{"formula": "MgIn7", "sg": "Fm-3m", "xc": "DFT-PBEsol", "cell volume per atom [Å³ per atom]": 24.7}
{"formula": "fluorite-type SiO2", "xc": "hybrid DFT (HSE06)", "calculated VBM–CBM gap [eV]": 3.63, "measured": "SiO2 (phase not stated): band gap = 9.0 eV (indirect)"}
{"formula": "cubic Au1 Bi1 Ni2", "sg": "#216", "xc": "MS2", "density of states N(E) averaged over approximately EF ± 0.2 eV [states/eV per atom]": 0.868, "mean Fermi velocity ⟨vF⟩ [10⁵ m/s]": 3.674}
{"formula": "rhombohedral Pb4 Sr1 Te5", "sg": "#166", "xc": "DFT-PBEsol", "cell volume per atom [Å³ per atom]": 34.1}
{"formula": "tetragonal Ru4 Sn1 Zn3", "sg": "#139", "xc": "hybrid DFT (HSE06)", "density of states N(E) averaged over approximately EF ± 0.2 eV [states/eV per atom]": 0.877, "polycrystalline shear modulus in the Voigt-Reuss-Hill approximation [GPa]": 79.14, "Young's modulus E in the Hill approximation [GPa]": 210.1, "C11 [GPa]": 345.0, "C12 [GPa]": 92.86, "C13 [GPa]": 165.9}
{"formula": "hexagonal C1 Ga1 Nb1 Zr1", "sg": "#187", "xc": "PET-OMat-S (machine-learned potential)", "K0 [GPa]": 140}
{"formula": "hexagonal Ba2 Ni1 Pd1 Sb2", "sg": "#187", "xc": "DFT-PBEsol", "cell length a [angstrom]": 4.466, "unit-cell edge length c [angstrom]": 9.771, "ρ_calc [g/cm3]": 6.723, "mean nearest-neighbour (NN) spacing [angstrom]": 2.898}
{"formula": "tetragonal Br2 Ca3 Fe2 O5", "sg": "#139", "case": "in the unit cell of Ca3Fe2O5Cl2", "xc": "DFT (r2SCAN)", "magnetization M [μB per atom]": 0.77}
{"formula": "monoclinic F4 Ge1", "sg": "#15", "case": "+2% isotropic strain within the (010) plane", "xc": "r2SCAN+D3(BJ)", "strain energy per atom [meV atom⁻¹]": 0.822, "average in-plane normal stress (+ tensile, − compressive) [GPa]": 0.443}
{"formula": "triclinic C6H10Cl4N4Sn", "sg": "#2", "case": "at a pressure of 4 GPa", "xc": "r2SCAN+D3(BJ)", "cell volume per atom [Å³ per atom]": 11.1}
{"formula": "tetragonal In1 Pt2 U1", "sg": "#139", "case": "+3% biaxial strain parallel to (001), zero out-of-plane strain", "xc": "LDA (VWN)", "density of states N(E) averaged over approximately EF ± 0.4 eV [states/eV per atom]": 1.911, "largest local magnetic moment (spin contribution) [μ_B]": 1.511}
{"formula": "tetragonal Mo1 Nb3 Ru2", "sg": "#123", "case": "+1% isotropic strain within the (001) plane", "xc": "DFT (r2SCAN)", "density of states N(E) averaged over approximately EF ± 0.2 eV [states/eV per atom]": 0.733, "strain energy per atom [meV atom⁻¹]": 3.927, "average in-plane normal stress (+ tensile, − compressive) [GPa]": 4.144}
{"formula": "RhAg7", "sg": "Fm-3m", "xc": "DFT-PBEsol", "transverse sound velocity vt of the polycrystalline aggregate [km s⁻¹]": 1.828, "Debye temperature from elastic wave velocities [K]": 242.7}
{"formula": "rhombohedral Cs1 F6 In2 K1", "sg": "#146", "case": "+0.8% isotropic strain within the (10-10) plane", "xc": "DFT (r2SCAN)", "calculated VBM–CBM gap [eV]": 3.41}
{"formula": "monoclinic Co1 Cu1 O7 P2", "sg": "#5", "xc": "r2SCAN0", "largest local magnetic moment (spin contribution) [μ_B]": 2.782}
{"formula": "orthorhombic Ge1 La1 Ni2", "sg": "#63", "case": "+1.6% isotropic strain within the (001) plane", "xc": "DFT (r2SCAN)", "density of states N(E) averaged over approximately EF ± 0.2 eV [states/eV per atom]": 0.697, "strain energy per atom [meV atom⁻¹]": 4.142, "average in-plane normal stress (+ tensile, − compressive) [GPa]": 2.385}